Simulation summary

At the DFT (r2SCAN) level, C_O with an additional F near the a-SiO₂/a-InGaZnO₄ interface, model 2 (1.9 Å into the amorphous InGaZnO4 from interface 1) (remark: one site in one model; includes a wider rearrangement of the stack; an unsure charge correction; its depth differs with its charge; not checked against measurements) shows a binding energy of F relative to a free F atom (positive if bound), Fermi level at the VBM of amorphous InGaZnO₄ of 2.97 eV, a binding energy with respect to atomic F (positive = exothermic binding) at EF = EV + Eg/2 of amorphous InGaZnO₄ of 3.72 eV and an energy released on binding a free F atom, with the Fermi level at the conduction-band minimum of amorphous InGaZnO₄ of 4.48 eV.